Within GGA-PBEsol, one adsorbed indium atom at a step with a triangular microfacet (B type) on the (0001) surface of ruthenium (remark: the same calculation in r2SCAN+rVV10 missed its lab check on barriers) is found to have a hopping activation energy on the upper side of the step, on the terrace of 0.083 eV, a barrier to adatom hopping along the ascending step edge, on the lower terrace side of 0.327 eV, a descent saddle-point energy for the hop mechanism, relative to the upper-edge adsorption site of 0.412 eV and an EES (hopping), descent saddle relative to terrace saddle of 0.427 eV. Within harmonic transition-state theory on optB88-vdW//rev-vdW-DF2, the reaction Al(CH3CH(CH2)CH3)3* → Al(CH3CH(CH2)CH3)2* + CH3CH(CH2)CH3* on Al/Ni-terminated NiAl(110) precovered with 1.8 dmap per nm² (1.64 nm² cell, dmap: 1-dimethylamino-2-propoxide) (remark: the same calculation in rev-vdW-DF2 missed its lab check on clean surfaces' barriers; the layer rearranges into a higher form than its reference, and a lower one may exist; the search may have missed a lower arrangement of the layer; any barrier to entering the layer is left out; may be too fast, as any rise to the separated fragments isn't counted) is found to have a log10 of the reactive sticking probability at 300 °C, assuming no blocking by the layer of -5.2. An O atom (in C4H10GaO3; bonded to O and Ga; accepting an H bond from O) of the adsorbed product of the step O-GaEt2* + O3 → O-GaEt(OOOEt)* (earlier: GaEt3 binds at O-H and loses Et as C2H6) on α-cristobalite SiO2(101) with 4.9 Q³ silanols/nm² (coverage 0.61 per nm²) was studied in r²SCAN on r²SCAN+rVV10 geometries (remark: the product may have lower forms), where its net Bader charge of the oxygen atom in the ground state equals -0.66 e, its Bader charge of O with the core hole (hole charge included) equals -0.38 e and its Bader electrons gained by the adsorbate upon core-hole creation (overestimates the charge transfer) equals 0.14. Within r²SCAN, Ga at the Mo/SiO2 coincidence phase boundary, (110) plane of Mo against the O-terminated (0001) plane of α-quartz SiO2 (substituting on the most open Mo site, one solute atom per 1.19 nm², matched at 17:6 surface cells, rotated by 4.7°, SiO2 strained by -0.9% and -4.3%) (remark: not checked against measurements; an idealized interface, with no sites tried inside the SiO2; the partner has distorted) is found to have a segregation energy relative to a substitutional site in bulk Mo (negative = favorable segregation) of 0.01 eV. Within r²SCAN, an ordered alloy with Cd substituting for 1 of 16 W atoms in wolfram (Im-3m) (neutral W15Cd cell of symmetry Pm-3m, in tension along [100], other stresses relaxed) is found to have a separation of the neighboring tungsten atoms pulled apart most under tensile loading to 0% strain of 3.229 Å, a separation of the neighboring tungsten atoms pulled apart most under tensile loading to 1% strain of 3.265 Å, a separation of the neighboring tungsten atoms pulled apart most under tensile loading to 2.5% strain of 3.321 Å, a separation of the neighboring tungsten atoms pulled apart most under tensile loading to 5% strain of 3.412 Å, a separation of the neighboring tungsten atoms pulled apart most under tensile loading to 7.5% strain of 3.510 Å and a separation of the neighboring tungsten atoms pulled apart most under tensile loading to 10% strain of 3.608 Å. Within LAK + Landauer transport, the fcc Al Σ11 (113)[1-10] symmetric tilt GB with Zn at the boundary (substituting for Al, 2.52 solute atoms per nm²) (remark: the same calculation in r2SCAN missed its lab check on pure metals' clean boundaries; may not be converged) is found to have a RA_doped − RA_clean of 0.024 fΩ m², a RA product of 0.384 fΩ m², a ⟨R⟩, average electron reflection probability of 35.2 % and a specific Landauer conductance (per unit area) of 0.9152 ×10¹⁵ S/m². Within ωB97M-V/SMD//B3LYP-D4, the intermediate in the aqueous cleavage of the Si-N bond of Si(SiH3)3-NHSiH3 (a cluster model of silicon-rich nitride) by OH⁻ (3 further explicit waters, etchant at 1 mol/L, associative path; at this point: adduct) is found to have a Si(central)–N(leaving) Wiberg index of 0.73, a partial charge on the central Si from IAO population analysis of 0.73 e, a leaving N atom charge (IAO) of -1.13 e and a Wiberg bond order of the new Si–O bond of 0.43. Within r²SCAN+rVV10//rev-vdW-DF2, cleavage of SiH3Cl* into SiH3* and Cl* on NiSi(111) with Ni/Si termination and 1.9 preadsorbed EtCp per nm² (1.54 nm² cell) (remark: not checked against measurements; an adsorbed state may be short-lived) is found to have a ΔrE for separately adsorbed species of -1.27 eV. Within PW6B95-D3(BJ)//ωB97X-D3(BJ), the gas-phase reactant complex of WOCl4 + CH3CH(CH3)OH -> WO(CH3CH(CH3)O)Cl3 + HCl (protolysis) (singlet) (remark: not checked against measurements) is found to have an enthalpy relative to the separated reactants at 298 K of -77.7 kJ/mol. A Zn atom (bonded to 3 O; to 4 O without the defect; 1.56 Å from the defect) at an O vacancy (charge 0; the missing O was bonded to 4 Zn; nearest metals Zn at 1.6 Å, Zn at 1.7 Å, Zn at 1.8 Å, Zn at 2.4 Å and Zn at 3.4 Å) in indium zinc oxide (amorphous, 1 In per 2 Zn) was studied in HSE06 on r²SCAN geometries (remark: such values missed their lab check; a learned potential made the glass), where its nuclear quadrupole coupling constant C_Q of ⁶⁷Zn equals 15.8 MHz. Within PBEsol on rescaled r²SCAN geometries, a freestanding 1.24 nm thick membrane with (111) surface orientation, made of orthorhombic titanium disilicide (Fddd) (with a the shortest axis and c the longest, 20 atomic layers, both faces Si-terminated and cut 0.28 Å above the next Si layer, with 4.4 F atoms/nm² adsorbed in an ordered layer on the top face) (remark: not checked against measurements; for the clean film: partly reconstructed from the ideal cut) is found to have a [E(slab + n F) − E(slab) − (n/2) E(F2)]/n without ZPE of -3.96 eV. Pca21-phase HfO2 doped with 12.5% Y and 6.25% Ti (cation-site basis) and containing 3.12% compensating O vacancies (O-site basis) (stress-free, one quasi-random Hf26Y4Ti2O62 cell, uniform polarization reversal with oxygen crossing the cation planes, through Pbcm) was studied in LDA (remark: not checked against measurements; the polar phase is strongly distorted), where its ferroelectric switching barrier equals 158.0 meV per formula unit, its energy of the polarization-reversed state with respect to the starting state, for a fixed dopant arrangement equals 37.4 meV per formula unit and its spontaneous polarization Ps (half the switched charge along c) equals 71.0 μC/cm2. HfO2:Sc (Pca2₁, 12.5% cation-site substitution, 3.12% of O sites vacant for charge balance) (clamped to the polar phase's (001) plane at +2% biaxial strain, in its own lowest orientation, one quasi-random Hf28Sc4O62 cell) was studied in r²SCAN+rVV10 (remark: not checked against measurements), where its ΔE vs. polar Pca21 film equals -12.3 meV per formula unit. Within GGA-PBEsol, interfacial As replacing Si in the CSL-matched interface of Ti(0001) with B20 CoSi(001) (one solute atom per 1.15 nm², matched at 6:15 surface cells, rotated by 0°, Ti strained by 3.4% and -0.5%) (remark: the same calculation in r2SCAN missed its lab check; an idealized interface, with no sites tried inside the Ti; the partner has distorted; a lower structure may exist; a lower, rearranged form isn't counted; the interface was relaxed in a higher electronic state; the conductor would break within itself first) is found to have a Rice-Wang strengthening energy per solute atom (positive = strengthening, negative = embrittling), solute remaining on the CoSi surface of -0.58 eV. Within DD-PBE0 on HSE06 geometries, the (F_{O} + Sc_{Hf}) complex in baddeleyite-type hafnium dioxide (charge +1, spin 1/2, on the O site with 3 Hf at a mean 2.08 Å, about C1 symmetry, nucleus: Sc with 6 O at 2.09 to 2.21 Å and 1 F at 2.19 Å, part of the defect, 2.16 Å from the atom with the most spin) (remark: not checked against measurements) is found to have an e²qQ/h of ⁴⁵Sc of -16.7 MHz. A C_{i} center in stibnite antimony(III) sulfide (Pnma) was studied in r²SCAN+rVV10 with HSE06 band edges (remark: a lower state may be missing), where its (4+/2+) CTL above the VBM equals 0.63 eV, its (4+/2+) CTL below the CBM equals 1.20 eV, its (2+/2−) CTL above the VBM equals 0.93 eV and its (2+/2−) CTL below the CBM equals 0.90 eV. the aqueous cleavage of the B-O bond of [BF3-OH]⁻ by HF with H3O⁺ (3 further explicit waters, etchant at 1 mol/L, its parts already together, direct path with no adduct) was studied in PBE0-D3(BJ)/SMD//B3LYP-D4 (remark: this method missed its lab check), where its log10 of the Eyring rate constant per bond (s⁻¹) at 25 °C and 1 M preassociated etchant equals -3.8. A Sr_{Al} center in cubic ordered AlSb0.75As0.25 (P-43m) (an ordered alloy) was studied in r²SCAN+rVV10, where its unpaired-electron count n_unp at a net charge of 0 equals 1, its unpaired-electron count n_unp at a net charge of -1 equals 0.0 and its local magnetic moment on the Sr atom in charge state 0, within its PAW sphere equals 0.03 Bohr magnetons. The etch step (*P)2(*PF)InF → the surface without it + InF(g) (InF leaving; once the site has reacted with 1 F2) on clean (110) surface of InP (1.47 nm² cell) was studied in rev-vdW-DF2//r²SCAN+rVV10 (remark: not checked against measurements; the products lie above the transition state; the saddle covers only part of the step), where its Ea equals 1.85 eV and its overall barrier including desorption (largest rise from any state to a later one) equals 1.99 eV. centrosymmetric orthorhombic (Pbcn) HfO2 with Al dopants on 6.25% and Ta dopants on 6.25% of the metal sites (clamped to the polar phase's (001) plane at 0% biaxial strain, in its own lowest orientation, one quasi-random Hf28Al2Ta2O64 cell) was studied in r²SCAN+rVV10 (remark: not checked against measurements), where its ΔE vs. polar Pca21 film equals 54.0 meV per formula unit. Na interstitial at the 90° Shockley partial dislocation in cubic elemental silicon (Fd-3m) (Burgers vector 1/6⟨112⟩, line along ⟨110⟩, glide plane (111), core structure: glide set, with the double-period reconstruction, one defect per 15.4 Å of line) was studied in HSE06 on r²SCAN geometries (remark: the same calculation in r2SCAN missed its lab check), where its Eb to the dislocation (q = +1, Eb > 0 attractive) equals 1.31 eV. Within RPBE//rev-vdW-DF2, Ir(Me-amd)(CO)2 adsorbed on Ir(111) precovered with 6.2 CH3 per nm² (1.61 nm² cell, Me-amd: N,N'-dimethylacetamidinate) (remark: the same calculation in rev-vdW-DF2 missed its lab check on clean surfaces) is found to have an adsorption energy E_ads (negative = bound) of 1.17 eV and an E_ads − E_ads(clean surface), positive if weaker of 2.63 eV. gaseous CoH2 (name: cobalt dihydride) was studied in binary-encounter-Bethe (BEB) theory on Hartree-Fock orbitals with an ωB97M-V threshold (remark: not checked against measurements; its ionization threshold is unsure), where its k_ion (Maxwellian electrons, kBT = 2 eV) equals 1.8e-16 m³/s. the gas-phase reaction CrO2Cl2 + H2O2 → CrO2(OOH)Cl + HCl was studied in ωB97X-D3(BJ), where its r(Cr–Cl) of the reacting bond in the first reactant equals 2.11 Å, its Cr–Cl Mayer bond order in the first reactant (reacting bond) equals 1.05, its Cr Hirshfeld charge (first reactant) equals 0.70 e, its internuclear distance of the reacting H–O bond in the second reactant equals 0.97 Å and its Mayer bond order in reactant 2 of the H–O bond involved in the reaction equals 0.98. An N atom (bonded to 2 C and Si) of intact adsorbed SiH2(NEt2)2 on amorphous Al2O3 with 7.2 OH groups/nm² (coverage 0.45 per nm²) was studied in r²SCAN+rVV10 (remark: one small patch, and a learned potential made the glass; the surface is metastable, as it has a lower form), where its r(N-C) equals 1.46 Å, its r(N-Si) equals 1.71 Å and its z coordinate relative to the highest non-hydrogen atom of the slab without adsorbate equals 1.7 Å. Within r²SCAN with HSE06 band edges, a Ba_{Cd} center in zinc-blende cadmium(II) sulfide (F-43m) (with the pure elements as reservoirs) (remark: not converged with the cell's size; not checked against measurements) is found to have a formation energy ΔEf with the Fermi level at the center of the bandgap of -2.00 eV and a preferred defect charge q with the electron chemical potential at mid-gap of 0.00 e. Within rev-vdW-DF2, scission of adsorbed CF3C(O)2CHC(CF3)O to hexafluoroacetylacetonate (hfac*) and O* on Rh(100) (hfac: hexafluoroacetylacetonate) (remark: this method missed its lab check; the barrier may be too low, as DFT didn't follow the whole path) is found to have an ETS − EIS, with the adsorbed reactant as initial state of 0.41 eV. Within ωB97M-V//ωB97X-D3(BJ), the gas-phase reaction Si(NH2)(OCH3)3 + NH3 → Si(NH2)2(OCH3)2 + CH3OH is found to have an Eckart κ(T) for the highest transition state at T = 100 °C of 2.5, an Eckart κ(T) for the highest transition state at T = 200 °C of 1.7, an Eckart κ(T) for the highest transition state at T = 300 °C of 1.4 and an Eckart κ(T) for the highest transition state at T = 400 °C of 1.3. Within HSE, a Zn_{i} center in monoclinic ordered Sc0.125Al0.875N (Cm) (an ordered alloy) (remark: a charge may not be stable; a lower state may be missing; not converged with the cell's size; the host's gap may be too narrow; this method missed its lab check) is found to have a (−/2−) CTL below the CBM of 0.17 eV. Within HSE06 ΔSCF, an O atom (bonded to 2 Hf at 1.94 to 1.96 Å with an angle of 136°; 2.5 Å from the defect's centre; 7.0 Å into the amorphous HfO2 from the other interface) at an O vacancy (charge +2; 6.6 Å into the amorphous HfO2 from the interface) in a stack of HfO2-covered Si(001) (remark: atoms' shifts narrowly missed their lab check; one small model of the interface) is found to have an O 1s CLS vs. the same atom with the defect absent of 0.28 eV. Within LAK on r²SCAN geometries, Be-doped GaSb (F-43m, 6.25% of Ga sites substituted, 1.1×10²¹ cm⁻³) (periodic array of neutral dopants, at the undoped r2SCAN+rVV10 lattice, no spin-orbit coupling) (remark: not checked against measurements) is found to have a valence-band shift ΔEv relative to the undoped crystal, aligned at the host cores of 0.084 eV, a band-unfolding weight of the VBM state of 99 %, a proportion of the VBM wavefunction residing on Be of 1.1 %, a conduction-band shift ΔEc relative to the undoped crystal, aligned at the host cores of 0.145 eV, a CBM spectral weight of 97 % and a fraction of the conduction band edge state on beryllium of 1.3 %. Sn on Ge's site next to a vacancy of Si in zinc-blende SiGe (F-43m) (an ordered alloy, charge 0, spin 1, about C3v symmetry, nucleus: Sn with 3 Si at 2.69 to 2.70 Å, part of the defect, 3.12 Å from the atom with the most spin) was studied in PBEsol on HSE06 geometries (remark: the ground state is unsure; probably depends on the cell's size), where its integrated spin magnetization in the atom's Voronoi volume equals 0.022 electrons.